Calculations on Al4Au3ScLa2 (No. 115) with r²SCAN yield a Fermi-level DOS projected onto La 5d orbitals (per eV per La atom) of 0.86, a Fermi-level DOS projected onto La 4f orbitals (per eV per La atom) of 0.11, a Fermi-level DOS projected onto Sc 3d orbitals (per eV per Sc atom) of 1.18, a Fermi-level DOS projected onto Au 5d orbitals (per eV per Au atom) of 0.11 and a Fermi-level DOS projected onto Al 3p orbitals (per eV per Al atom) of 0.60.
With r²SCAN, we obtain for Al3Pt2Sr (No. 12) a Fermi-level DOS projected onto Sr 4d orbitals (per eV per Sr atom) of 0.50, a Fermi-level DOS projected onto Pt 5d orbitals (per eV per Pt atom) of 0.19 and a Fermi-level DOS projected onto Al 3p orbitals (per eV per Al atom) of 0.39.